Computed values

At the RPBE-D3//r²SCAN+rVV10 level, Cl₂ on the bare surface of amorphous InGaZnO₄ (coverage 0.86 per nm², reacted: split into Cl (on Zn) and Cl (on O and Zn), 1 Cl-Cl bond opened) (remark: not checked against measurements; one small patch, and a learned potential made the glass; other products may be lower) shows a reactive adsorption energy relative to the gas-phase molecule (negative = exothermic) of -1.24 eV.

According to GGA-PBEsol, NaCl-type BiY (crystal structure from r2SCAN) (remark: without dispersion, so weakly bound layers or chains may lie too far apart) has a ballistic conductance per unit area across the (001) plane of 0.127 ×10¹⁵ S/m², a ballistic conductance per unit area across the (110) plane of 0.131 ×10¹⁵ S/m² and a ballistic conductance per unit area across the (111) plane of 0.134 ×10¹⁵ S/m².

According to DD-PBE0 on r²SCAN geometries, an excess V atom in non-crystalline SiO₂ (charge state +2, EF at midgap, averaged over the lowest-energy site of each cell) (remark: not checked against measurements; a learned potential made the glass) has a solution energy relative to a free V atom of -3.89 eV.

According to RPBE, W at the coincidence interface of Mo(110) with Ru(0001) (one solute atom per 1.05 nm², matched at 15:16 surface cells, rotated by 24.7°, Ru strained by 3% and 0.9%) (remark: the same calculation in r2SCAN missed its lab check; an idealized interface, with no sites tried inside the Ru) has a change in ideal work of separation per segregant atom, Rice-Wang thermodynamic model, segregant on the Mo fracture surface (negative if embrittling) of 0.00 eV.

At the harmonic transition-state theory on rev-vdW-DF2 level, the decomposition of adsorbed SiBrN(CH₃)₂ to adsorbed SiN(CH₃)₂ and adsorbed Br on silicon-terminated TiSi(210) (indexed with b < c < a) (remark: this method missed its lab check on barriers) shows a log10 kf(200 °C) in s⁻¹ of 12.3, a log10 kf(300 °C) in s⁻¹ of 12.3, a log10 kf(400 °C) in s⁻¹ of 12.4 and a lg(k_rev/s⁻¹) at 300 °C, site-normalised, unit coverages of 11.9.

At the PBEsol ΔSCF on r²SCAN+rVV10 geometries level, an N atom (in NH; bonded to H, and to O and Si of the surface) of reacted NH (turned into H2NO (with OH from the slab, on Si)) on (0001) face of low quartz (α-SiO₂), terminated by geminal silanols at 9.7 per nm² (at a coverage of 0.70/nm²) (remark: its lab check passed, but had no case like this; other products may be lower) shows a N 1s BE (vs. E_vac of the adsorbate-free surface, one-point calibration to experiment) of 405.77 eV.

At the CCSD(T)//ωB97X-D3(BJ) level, the gas-phase abstraction pathway from SiH₂Cl₂ + H to SiH₂Cl + HCl shows a reaction enthalpy ΔHr (298 K) of 30.2 kJ mol⁻¹.

At the harmonic transition-state theory on RPBE//rev-vdW-DF2 level, H loss from cyclo[C(CH₂CH₃)CH₂CH₂CH₂CH₂]* to the surface, giving cyclo[C(CH₂CH₃)CH₂CH₂CH₂CH]* + H*, on Mo(110) shows a log10 kf(200 °C) in s⁻¹ of 11.3, a log10 kf(300 °C) in s⁻¹ of 11.6, a log10 kf(400 °C) in s⁻¹ of 11.8 and a lg(k_rev/s⁻¹) at 300 °C, site-normalised, unit coverages of 5.0.

According to r²SCAN+rVV10, the reaction O-H* + MoO2Cl2 → O-MoO2Cl* + HCl at a full inhibitor layer of trimethoxy(propyl)silane (bound by Si(nPr)(OMe)3 + H* → SiC5H13O2* + CH4O; 1.8 per nm²), less one molecule per cell, on TiN(111) covered by a complete O layer continuing the N sublattice, with H on one third of the O atoms (1.62 nm² periodic slab model) (remark: not checked against measurements; from a constrained structure, not a true saddle; the products lie above the transition state) has an apparent activation energy relative to the separated reactants of -0.95 eV and a change in transition-state energy on inhibition, inhibited minus uninhibited, most favourable site on each surface of -0.62 eV.

At the r²SCAN level, hexagonal wurtzite ZnO ((0001)-oriented film, 0% biaxial strain) (remark: not checked against measurements) shows a stiffened longitudinal acoustic velocity along c of 6.48 km s⁻¹.

At the DD-PBE0 on HSE06 geometries level, a Mo dopant on a Hf site in monoclinic HfO₂ (charge 0, spin 1, about C1 symmetry, nucleus: Mo with 7 O at 2.01 to 2.19 Å, part of the defect and with the most spin) (remark: transition-metal guests' couplings missed their lab check; the orbital term is left out, and may be large) shows an isotropic ⁹⁵Mo hyperfine coupling a of 92.4 MHz and an axial ⁹⁵Mo hyperfine coupling b (A∥ = a + 2b) of -9.47 MHz.

At the DFT-LDA level, Sr-doped tetragonal (P42/nmc) HfO₂ with Sr on 3.12% of cation sites and compensating vacancies on 1.56% of O sites (in-plane cell vectors of the polar phase's (001) plane scaled by -3% biaxial strain, own orientation of lowest energy, one special quasi-random Hf₃₁SrO₆₃ cell) (remark: the same calculation in r2SCAN+rVV10 missed its lab check; the tetragonal cell is distorted, and is tetragonal only on average) shows an energy difference from the polar Pca2_1 film, E − E_film(Pca2_1) of 12.2 meV per formula unit.